Simulation summary

Compound  Symmetry  System  Method  Result
Sn$_{2}$Ni$_{3}$Cu$_{3}$  Fmmm  -  PET-OMat-S (machine-learned potential)  lowest zone-center optical phonon frequency (negative if imaginary) 59.10 cm⁻¹
HfCuN$_{2}$  I4$_{1}$/amd  -  PET-OMat-S (machine-learned potential)  lowest zone-center optical phonon frequency (negative if imaginary) 80.92 cm⁻¹
BiCaO$_{2}$I  I4mm  -  HSE06  lowest zone-center optical phonon frequency (negative if imaginary) 45.74 cm⁻¹
RuYLa$_{2}$Ba  P4/mmm  -  MACE-MPA-0 (machine-learned potential)  lowest zone-center optical phonon frequency (negative if imaginary) 19.14 cm⁻¹
CsLaSTe  R3m  -  PBEsol  lowest zone-center optical phonon frequency (negative if imaginary) 52.05 cm⁻¹; lattice thermal conductivity at 300 K, averaged over x, y and z 1.602 W/m·K; κ$_{L}$ (⊥ c, 300 K) 1.854 W/m·K; phonon thermal conductivity along the c-axis at 300 K 1.100 W/m·K; lattice thermal conductivity (κ$_{xx}$ + κ$_{yy}$ + κ$_{zz}$)/3 at 300 K with one isotope per element 1.609 W/m·K
Pt$_{5}$Ir  C2/m  -  PET-MAD-S 1.6 (machine-learned potential)  lowest zone-center optical phonon frequency (negative if imaginary) 72.07 cm⁻¹
tetragonal CuGe2PdSr  I-4m2  at a pressure of 8 GPa  PBEsol  lowest zone-center optical phonon frequency (negative if imaginary) 57.63 cm⁻¹
LiO$_{2}$Cl  Cmcm  under 1 GPa pressure  BEEF-vdW  lowest zone-center optical phonon frequency (negative if imaginary) 57.54 cm⁻¹
InAgHg$_{2}$Se$_{4}$  I$\bar{4}$2m  -  PBEsol  lowest zone-center optical phonon frequency (negative if imaginary) 23.57 cm⁻¹
ZrRu2N3  P4/mmm  -  PET-OMat-S (machine-learned potential)  lowest zone-center optical phonon frequency (negative if imaginary) -438.0 cm⁻¹
GeHfN$_{2}$O  Cm  -  PBEsol  lowest zone-center optical phonon frequency (negative if imaginary) 88.69 cm⁻¹; average ε$_{∞}$ 4.225; lattice thermal conductivity at 300 K, averaged over x, y and z 7.262 W/m·K; lattice thermal conductivity (κ$_{xx}$ + κ$_{yy}$ + κ$_{zz}$)/3 at 300 K with one isotope per element 7.302 W/m·K; isotropically averaged refractive index n(λ → ∞) 2.055
ordered In$_{0.375}$Al$_{0.625}$P$_{0.75}$As$_{0.25}$  R3m  -  PET-MAD-S 1.6 (machine-learned potential)  lowest zone-center optical phonon frequency (negative if imaginary) 31.59 cm⁻¹; lattice thermal conductivity at 300 K, averaged over x, y and z 24.07 W/m·K; κ$_{L}$ (⊥ c, 300 K) 30.77 W/m·K; phonon thermal conductivity along the c-axis at 300 K 10.66 W/m·K; lattice thermal conductivity (κ$_{xx}$ + κ$_{yy}$ + κ$_{zz}$)/3 at 300 K with one isotope per element 24.11 W/m·K
BeGaAlSe4  I-4  +1.6% biaxial strain in the (001) plane  HSE06  lowest zone-center optical phonon frequency (negative if imaginary) 96.04 cm⁻¹
Ni$_{2}$ZrSi$_{2}$  I4/mmm  -  r2SCAN  lowest zone-center optical phonon frequency (negative if imaginary) 168.8 cm⁻¹
AlTlZnSeTe$_{3}$  P1  -  PET-OMAD-S (machine-learned potential)  lowest zone-center optical phonon frequency (negative if imaginary) 49.67 cm⁻¹
GaRh$_{2}$CaSi  I4mm  -  PBEsol  lowest zone-center optical phonon frequency (negative if imaginary) 152.7 cm⁻¹
Mg3CdO4  Cmmm  at 5 GPa  PBEsol  lowest zone-center optical phonon frequency (negative if imaginary) 155.5 cm⁻¹; lattice thermal conductivity at 300 K, averaged over x, y and z 10.96 W/m·K; lattice thermal conductivity (κ$_{xx}$ + κ$_{yy}$ + κ$_{zz}$)/3 at 300 K with one isotope per element 11.34 W/m·K
GaZnAuTi  Pmmm  -  PET-OMat-S (machine-learned potential)  lowest zone-center optical phonon frequency (negative if imaginary) 79.87 cm⁻¹
Ni$_{4}$ZrTi$_{2}$Sb$_{4}$  I$\bar{4}$2m  +3% [100]/[001] shear strain  PBEsol  lowest zone-center optical phonon frequency (negative if imaginary) 102.1 cm⁻¹
ordered GaAs$_{0.75}$Sb$_{0.25}$  R3m  -  MACE-MPA-0 (machine-learned potential)  lowest zone-center optical phonon frequency (negative if imaginary) 39.15 cm⁻¹
Sc2CoIn  P4/mmm  -1.5% biaxial strain in the (100) plane, other dimensions held  PET-OMat-S (machine-learned potential)  lowest zone-center optical phonon frequency (negative if imaginary) 111.4 cm⁻¹
Cu$_{3}$ZnMg$_{2}$  R$\bar{3}$m  -  SevenNet-0 (machine-learned potential)  lowest zone-center optical phonon frequency (negative if imaginary) 85.50 cm⁻¹
HfBaLi$_{2}$O$_{4}$  I$\bar{4}$2m  -  HSE06  lowest zone-center optical phonon frequency (negative if imaginary) 127.0 cm⁻¹
MnNaCl$_{3}$  R$\bar{3}$  -1.5% (11$\bar{2}$0) biaxial strain  PBEsol  lowest zone-center optical phonon frequency (negative if imaginary) 79.97 cm⁻¹
InBi$_{3}$Se$_{6}$  R3m  -  r²SCAN+D3(BJ)  lowest zone-center optical phonon frequency (negative if imaginary) 16.39 cm⁻¹
In$_{4}$AuCo  P4/mmm  -  PBEsol  lowest zone-center optical phonon frequency (negative if imaginary) 78.28 cm⁻¹
Ruddlesden-Popper ZrBa$_{2}$O$_{4}$  -  +4.5% [110]/[001] shear strain  PBEsol  lowest zone-center optical phonon frequency (negative if imaginary) 77.86 cm⁻¹
InCdSbTe  R3m  -  PBEsol  lowest zone-center optical phonon frequency (negative if imaginary) 29.48 cm⁻¹
Al$_{2}$SrO$_{4}$  Fd$\bar{3}$m  -  rigid-ion Morse (force field)  lowest zone-center optical phonon frequency (negative if imaginary) -167.9 cm⁻¹
SiSe$_{2}$  C222$_{1}$  -  r²SCAN+D4  lowest zone-center optical phonon frequency (negative if imaginary) -31.06 cm⁻¹; average ε$_{∞}$ 6.015; isotropically averaged refractive index n(λ → ∞) 2.453
GaSeBr  P2$_{1}$/m  lattice fixed to that of GaSeCl  rVV10  lowest zone-center optical phonon frequency (negative if imaginary) 39.91 cm⁻¹
LaFCl$_{2}$  C2/c  lattice fixed to that of TbFCl$_{2}$  PBEsol  lowest zone-center optical phonon frequency (negative if imaginary) 52.99 cm⁻¹